Simulation summary

| Formula | Symmetry | Case | Theory | Remark | Result |
|---|---|---|---|---|---|
| amorphous In-Ga oxide (In:Ga = 2:1) | - | O atom (bonded to 2 In and 2 Ga; to 1 In and 2 Ga without the defect; 3.20 Å from the defect) at an O vacancy (charge 0; the missing O was bonded to 2 In and 2 Ga; nearest metals In at 1.8 Å, Ga at 1.8 Å, In at 2.1 Å, Ga at 2.3 Å and Ga at 3.7 Å) | r²SCAN | such values missed their lab check; a learned potential made the glass | quadrupole coupling C_Q of ¹⁷O 2.09 MHz; field-gradient asymmetry η 0.37 |
| cobalt monosilicide | #198 | free-standing (111) slab, 0.76 nm thick,, 12 atomic layers, unlike faces with the top one Co-terminated and cut 0.71 Å above the next Si layer, with 3 N atoms/nm² adsorbed in an ordered layer on the top face | r²SCAN | magnetic here, unlike the bulk, perhaps spuriously; functionals differ widely on its moments | largest atomic magnetic moment 1.04 μB; lowest atomic magnetic moment (negative if opposed to the largest) -0.04 μB; net sum of the atomic magnetic moments (per 25-atom cell) 8.75 μB |
| reaction AlH2(Cp)* → AlH2* + (Cp)* on Al-terminated Ni2Al3(10-11) | - | - | optB88-vdW//rev-vdW-DF2 | the same calculation in rev-vdW-DF2 missed its lab check; an adsorbate's ring lies on the surface, and has nearly left its metal; an earlier saddle may be higher; no saddle was found on the path | energy of the proposed path's top above the adsorbed reactant 0.25 eV |
| C on Si's site near the interface of nitrided SiO2 on the polar faces of 4H-SiC | - | 1.1 Å into the 4H-SiC from interface 2, the C face, (000-1), of 4H-SiC against nitrided SiO2, at a site bonded to 2 C + 2 N | HISS | one site in one model; one charge is only metastable; the same calculation in HSE06 missed its lab check | transition level above valence band of 4H-SiC (-2/-3) 4.42 eV |
| cubic gallium phosphide | - | ruthenium incorporated on the gallium sublattice (Ru_{Ga}), in its lowest form at each charge | HSE | not checked against measurements | transition level above the valence band top at a hydrostatic volume change of -1.5% (+1/0) 0.857 eV; transition level above the valence band top at a hydrostatic volume change of +1.5% (+1/0) 0.872 eV; transition level above the valence band top at -2% biaxial strain in the (001) plane in the most favourable orientation (+1/0) 0.690 eV; transition level above the valence band top at +2% biaxial strain in the (001) plane in the most favourable orientation (+1/0) 0.667 eV; transition level above the valence band top at -1% strain under uniaxial stress along [110] in the most favourable orientation (+1/0) 0.785 eV; transition level above the valence band top at +1% strain under uniaxial stress along [110] in the most favourable orientation (+1/0) 0.782 eV |
| dinickel silicide | #62 | silver diffusion via vacancies, on Ni's site, paired with a vacancy of Ni, axes b < a < c, rich limits set by the pure elements or spontaneous vacancies, ignoring other compounds | r²SCAN | this method missed its lab check; diffusion in real samples may be far faster | activation energy of diffusion with equilibrium vacancies (Ni-rich) 2.21 eV; activation energy of diffusion with equilibrium vacancies (Si-rich) 1.42 eV |
| transition state for the protolysis reaction PtF6 + HN(CH3)2 → Pt(N(CH3)2)F5 + HF in the gas phase | - | singlet path | ωB97X-D3(BJ) | spin-contaminated | H-F distance (forming bond) 0.97 Å; H-F Mayer bond order (forming bond) 0.84 |
| H-transfer step from adsorbed CH3N to the Pt(111) surface, CH3N* → CH2N* + H* | - | - | harmonic transition-state theory on optB88-vdW//rev-vdW-DF2 | the same calculation in rev-vdW-DF2 missed its lab check on barriers | log10 of the forward rate constant in s⁻¹ (200 °C) 0.8; log10 of the forward rate constant in s⁻¹ (300 °C) 3.0; log10 of the forward rate constant in s⁻¹ (400 °C) 4.5; log10 of the backward rate constant in s⁻¹ (300 °C, per site at unit coverages) 4.9 |
| layered hexagonal BeO doped with 16.7 cat% Mg, held flat | - | stress-free, one quasi-random Be40Mg8O48 cell | LDA | not checked against measurements | lattice constant a 2.807 Å; lattice constant c 4.556 Å |
| wurtzite gallium nitride | - | manganese incorporated on the gallium sublattice complexed with fluorine incorporated on the nitrogen sublattice (Mn_{Ga}–F_{N}), charge +1, spin 5/2, about Cs symmetry, nucleus: Mn with 3 N at 2.02 to 2.03 Å and 1 F at 2.29 Å, part of the defect and with the most spin | DD-PBE0 on HSE06 geometries | not checked against measurements | quadrupole coupling eQVzz/h of ⁵⁵Mn 109 MHz |
| BPSG oxide with atomic ratios B/Si = 3/14 and P/Si = 2/14 (simulation cell Si28B6P4O75) | - | reaction B-O + CH3OH → B-OCH3 + H-O of one molecule with one B-O bond, at one 1.35 Å bond picked as typical, with the attacked B bonded to 3 O, and the leaving O to 1 B and 1 Si at an angle of 149° to the bond | r2SCAN on r2SCAN+rVV10 geometries | barely checked against measurements; the glass is a bond-switching model; probably about 0.2 eV too low, to judge by coupled cluster on molecules; the attacked bond doesn't fully break; the energy may include a settling of the glass | transition-state energy (relative to the free gas and the empty glass) 1.57 eV |
| gas-phase dissociative ionization e⁻ + PMe2(SMe) → PMe2 + SMe⁺ (rearranged) + 2 e⁻ | - | - | ωB97M-V//ωB97X-D3(BJ) | not checked against measurements | thermochemical threshold energy at 0 K 10.73 eV |